First-principles data

crystal & symmetry & system & functional & remark & result \\
\hline
intermetallic Ba$_{3}$Sr$_{2}$In$_{4}$ & P$\bar{3}$m1 & (10$\bar{1}$1) slab, thickness t = 18.4 Å & hybrid DFT (HSE06) & - & N(E) within ~0.2 eV of E$_{F}$ 0.590 states/eV per atom \\
Pt2Cu & I4/mmm & - & LDA+SOC & - & N(E) within ~0.2 eV of E$_{F}$ 0.971 states/eV per atom; average Fermi velocity 3.623 10⁵ m/s \\
intermetallic WIr$_{3}$Co$_{2}$ & C2/m & (110) slab, thickness t = 10.1 Å & EV93 & - & N(E) within ~0.2 eV of E$_{F}$ 1.170 states/eV per atom; spin polarization ratio near the Fermi energy -31.68 %; largest atomic spin magnetic moment 1.961 μB \\
scandium zirconium nitride (Sc$_{2}$ZrN$_{2}$) & R$\bar{3}$m & - & DFT (PBEsol) & - & N(E) within ~0.2 eV of E$_{F}$ 0.448 states/eV per atom; VRH shear modulus G 48.04 GPa; E$_{VRH}$ 129.2 GPa; single-crystal elastic constant C11 321.8 GPa; single-crystal elastic constant C12 77.45 GPa; single-crystal elastic constant C13 53.08 GPa \\
intermetallic MgAu$_{2}$Bi & P4/mmm & - & r2SCAN+D4 & - & N(E) within ~0.2 eV of E$_{F}$ 0.305 states/eV per atom; average Fermi velocity 9.463 10⁵ m/s \\
intermetallic SrAg$_{4}$ & I4/mmm & (100) slab, thickness t = 8.6 Å & HISS+SOC & doubtful & N(E) within ~0.2 eV of E$_{F}$ 0.327 states/eV per atom \\
gold silver sulfide (AuAg$_{2}$S$_{2}$) & I4/mmm & (101) slab, thickness t = 7.2 Å & r2SCAN+SOC & - & N(E) within ~0.2 eV of E$_{F}$ 0.508 states/eV per atom \\
intermetallic Ba$_{2}$Sr$_{2}$Ca$_{3}$ & P$\bar{1}$ & (100) slab, thickness t = 7.7 Å & SOGGA & - & N(E) within ~0.2 eV of E$_{F}$ 1.780 states/eV per atom \\
intermetallic FeZn$_{2}$ & Cmcm & (001) slab, thickness t = 6.3 Å & DFT (PBEsol) & - & N(E) within ~0.2 eV of E$_{F}$ 0.779 states/eV per atom; largest atomic spin magnetic moment 2.541 μB \\
SrFeO2Cl & C2/m & (100) surface, 9.5 Å film & DFT (PBEsol) & not the ground state & N(E) within ~0.2 eV of E$_{F}$ 0.464 states/eV per atom; spin polarization ratio near the Fermi energy -58.03 %; largest atomic spin magnetic moment 3.007 μB \\
intermetallic Y$_{2}$Ni$_{2}$Sn & Immm & - & DFT (LDA) & - & N(E) within ~0.2 eV of E$_{F}$ 0.752 states/eV per atom \\
ScGeTe & - & (100) film, about 10 Å thick (on the ordered crystal's own axes) & hybrid DFT (HSE06) & doubtful & N(E) within ~0.2 eV of E$_{F}$ 0.400 states/eV per atom \\
TaCo4Ga3 & I4/mmm & (100) surface, 8.2 Å film & HISS & - & N(E) within ~0.2 eV of E$_{F}$ 0.226 states/eV per atom; spin polarization ratio near the Fermi energy 15.76 %; largest atomic spin magnetic moment 1.788 μB \\
Ti$_{2}$Te$_{2}$P & R$\bar{3}$m & - & rev-vdW-DF2 & - & N(E) within ~0.2 eV of E$_{F}$ 0.463 states/eV per atom \\
lanthanum nickel tin phosphide (LaNi$_{2}$SnP) & P4/nmm & (100) slab, thickness t = 8.5 Å & vdW-DF-cx & - & N(E) within ~0.2 eV of E$_{F}$ 0.726 states/eV per atom \\
MoCoGe4 & Pmc21 & (010) surface, 16.1 Å film & DFT (PBEsol) & - & N(E) within ~0.2 eV of E$_{F}$ 0.551 states/eV per atom \\